Simulation summary

formula, space group, functional, volume [Å³/atom]
FrIn5S8, C2/m, r2SCAN, 24.6
Cs2YPuO6, "Fm-3m, no. 225", r2SCAN, 16.6
Ca2Pt3CuSb4, "P-4m2, no. 115", r2SCAN, 22.4
Pd5CuSb, "P4/mmm, no. 123", r2SCAN, 16.3
CoV3O8, "P1, no. 1", r2SCAN+U, 21.9
CsMg2Zn2P3, Pmmm, r2SCAN, 23.2
W5Cr, Cmmm, r2SCAN, 15.2
CuTa4Se8, "P63/mmc, no. 194", r2SCAN, 20.8
Mo2CrGe, "P42/mmc, no. 131", r2SCAN, 14.5
Ba3Fe2Sn7, "Cmmm, no. 65", r2SCAN, 28.9
Ta2FeCo9, "P4/mmm, no. 123", r2SCAN, 11.7
Sc2RhSi, "Amm2, no. 38", r2SCAN, 18.0
Sc3PtCu2In3, "P-62m, no. 189", r2SCAN, 19.0
Co2Ni3Pt4, "C2/m, no. 12", r2SCAN, 13.1
MnTiTe4, "P2/m, no. 10", r2SCAN+rVV10, 27.7
ScCdSn, "Cmmm, no. 65", r2SCAN, 22.1
Ba2BiIr3O12, "C2/m, no. 12", r2SCAN, 14.0
Rb2MgVF6, "Fm-3m, no. 225", r2SCAN+U, 14.0
Sc4C2P, "Cmcm, no. 63", r2SCAN, 15.7
YMnInS3, Pnma, r2SCAN+rVV10, 24.6
KBaOF, "R3m, no. 160", r2SCAN, 20.9
Ca3SeS2, "Immm, no. 71", r2SCAN, 24.1
Mn3CoP4, "Pm, no. 6", r2SCAN, 12.1
CeCo2Ga8, "Pbam, no. 55", r2SCAN, 16.0